SrCaGa2Si2 (P63/mmc) by r2SCAN -> plasma frequency 3.84 eV, rms band velocity at the Fermi level 6.19 ×10⁵ m/s, λ × ρ_0 21.2 ×10⁻¹⁶ Ω m², lowest plasma frequency ω_p 2.90 eV, highest plasma frequency ω_p in any direction 4.24 eV, electrical resistivity times electron mean free path (ρ·λ) for transport along the best axis 17.4 ×10⁻¹⁶ Ω m²
Sc4C2SbSe (P-6m2) by r2SCAN -> plasma frequency 3.26 eV, rms band velocity at the Fermi level 6.60 ×10⁵ m/s, λ × ρ_0 37.0 ×10⁻¹⁶ Ω m², lowest plasma frequency ω_p 0.60 eV, highest plasma frequency ω_p in any direction 3.98 eV, electrical resistivity times electron mean free path (ρ·λ) for transport along the best axis 25.7 ×10⁻¹⁶ Ω m²
PdAuSe2 (R-3m) by r2SCAN -> plasma frequency 3.93 eV, rms band velocity at the Fermi level 5.26 ×10⁵ m/s, λ × ρ_0 17.6 ×10⁻¹⁶ Ω m², lowest plasma frequency ω_p 3.52 eV, highest plasma frequency ω_p in any direction 4.64 eV, electrical resistivity times electron mean free path (ρ·λ) for transport along the best axis 12.1 ×10⁻¹⁶ Ω m²
Remeika phase Sm3Rh4Sn13 by r2SCAN -> plasma frequency 1.96 eV, rms band velocity at the Fermi level 3.39 ×10⁵ m/s, λ × ρ_0 46.4 ×10⁻¹⁶ Ω m²
CaMgCu2Ga2 (P-3m1) by r2SCAN -> plasma frequency 5.83 eV, rms band velocity at the Fermi level 8.20 ×10⁵ m/s, λ × ρ_0 12.7 ×10⁻¹⁶ Ω m², lowest plasma frequency ω_p 2.95 eV, highest plasma frequency ω_p in any direction 6.83 eV, electrical resistivity times electron mean free path (ρ·λ) for transport along the best axis 9.59 ×10⁻¹⁶ Ω m²
La4MgGa2 (R-3m) by r2SCAN -> plasma frequency 2.65 eV, rms band velocity at the Fermi level 2.91 ×10⁵ m/s, λ × ρ_0 21.6 ×10⁻¹⁶ Ω m², lowest plasma frequency ω_p 2.60 eV, highest plasma frequency ω_p in any direction 2.67 eV, electrical resistivity times electron mean free path (ρ·λ) for transport along the best axis 20.9 ×10⁻¹⁶ Ω m²
LaMgInBi3 (P21/m) by r2SCAN+rVV10 -> plasma frequency 3.26 eV, rms band velocity at the Fermi level 7.18 ×10⁵ m/s, λ × ρ_0 36.6 ×10⁻¹⁶ Ω m², lowest plasma frequency ω_p 1.33 eV, highest plasma frequency ω_p in any direction 5.07 eV, electrical resistivity times electron mean free path (ρ·λ) for transport along the best axis 17.1 ×10⁻¹⁶ Ω m²
PdMo6Te6 (C2) by r2SCAN+rVV10 -> plasma frequency 1.15 eV, rms band velocity at the Fermi level 1.66 ×10⁵ m/s, λ × ρ_0 68.2 ×10⁻¹⁶ Ω m², lowest plasma frequency ω_p 0.86 eV, highest plasma frequency ω_p in any direction 1.48 eV, electrical resistivity times electron mean free path (ρ·λ) for transport along the best axis 42.8 ×10⁻¹⁶ Ω m²
LaSc2Cu4Al (R-3m) by r2SCAN -> plasma frequency 2.56 eV, rms band velocity at the Fermi level 2.72 ×10⁵ m/s, λ × ρ_0 22.9 ×10⁻¹⁶ Ω m², lowest plasma frequency ω_p 2.35 eV, highest plasma frequency ω_p in any direction 2.66 eV, electrical resistivity times electron mean free path (ρ·λ) for transport along the best axis 20.8 ×10⁻¹⁶ Ω m²
Sc3ZrCo4 (P4/mmm) by r2SCAN -> plasma frequency 4.54 eV, rms band velocity at the Fermi level 5.78 ×10⁵ m/s, λ × ρ_0 14.1 ×10⁻¹⁶ Ω m², lowest plasma frequency ω_p 4.52 eV, highest plasma frequency ω_p in any direction 4.55 eV, electrical resistivity times electron mean free path (ρ·λ) for transport along the best axis 14.0 ×10⁻¹⁶ Ω m²
V3C (Pmmn) by r2SCAN -> plasma frequency 3.33 eV, rms band velocity at the Fermi level 2.94 ×10⁵ m/s, λ × ρ_0 13.9 ×10⁻¹⁶ Ω m², lowest plasma frequency ω_p 2.60 eV, highest plasma frequency ω_p in any direction 4.08 eV, electrical resistivity times electron mean free path (ρ·λ) for transport along the best axis 9.85 ×10⁻¹⁶ Ω m²
Mn3I7Br (P3m1) by r2SCAN+U+rVV10 -> plasma frequency 1.20 eV, rms band velocity at the Fermi level 1.44 ×10⁵ m/s, λ × ρ_0 55.9 ×10⁻¹⁶ Ω m², lowest plasma frequency ω_p 1.01 eV, highest plasma frequency ω_p in any direction 1.28 eV, electrical resistivity times electron mean free path (ρ·λ) for transport along the best axis 53.2 ×10⁻¹⁶ Ω m²
Y4AuGa12 (Im-3m) by r2SCAN -> plasma frequency 4.06 eV, rms band velocity at the Fermi level 6.18 ×10⁵ m/s, λ × ρ_0 20.2 ×10⁻¹⁶ Ω m²
Ta3Sb (Pm-3n) by r2SCAN -> plasma frequency 2.50 eV, rms band velocity at the Fermi level 3.89 ×10⁵ m/s, λ × ρ_0 31.7 ×10⁻¹⁶ Ω m²
Y2PtCu3Ga4 (P-4m2) by r2SCAN -> plasma frequency 5.26 eV, rms band velocity at the Fermi level 6.25 ×10⁵ m/s, λ × ρ_0 11.5 ×10⁻¹⁶ Ω m², lowest plasma frequency ω_p 4.16 eV, highest plasma frequency ω_p in any direction 5.74 eV, electrical resistivity times electron mean free path (ρ·λ) for transport along the best axis 9.66 ×10⁻¹⁶ Ω m²
Hf3Zr3IrBi2 (P-62m) by r2SCAN -> plasma frequency 3.34 eV, rms band velocity at the Fermi level 4.06 ×10⁵ m/s, λ × ρ_0 18.6 ×10⁻¹⁶ Ω m², lowest plasma frequency ω_p 1.76 eV, highest plasma frequency ω_p in any direction 5.22 eV, electrical resistivity times electron mean free path (ρ·λ) for transport along the best axis 7.84 ×10⁻¹⁶ Ω m²